DFT results

- Ba2Br3Cl4Cs4I (space group Amm2, no. 38): DFT (PBEsol) (remark: doubtful) direction-averaged hole mass m_h (harmonic mean) 2.471 m0
- H6PtRb2 (space group Fm-3m, no. 225), (110) surface plane, 11.9 Å film: rVV10 (remark: doubtful: it includes the strain energy of another functional's geometry) surface energy per unit area 0.3 J m-2